First-principles data

* Bi6Zn2Ru8O27 (space group C2): r²SCAN E_form -1.22 eV/atom